Compound  Functional  Transition-state O–Si bond length for the bond being broken [Å]  Magnitude of the TS imaginary frequency with the slab atoms held fixed [cm⁻¹]  net Bader charge of the adsorbate at the transition state [e]  E_ZPE(TS) − E_ZPE(IS) [eV]
SiCl2OCH3* → CH3O* + SiCl2* on the Si-terminated ZrSi2(021) surface (c < a < b)  rev-vdW-DF2  2.32  72  -1.08  -0.05